First-principles data

compound, symmetry, theory, bulk modulus [GPa]
CuSiP2, P-4m2, PET-OMat-S (machine-learned potential), 92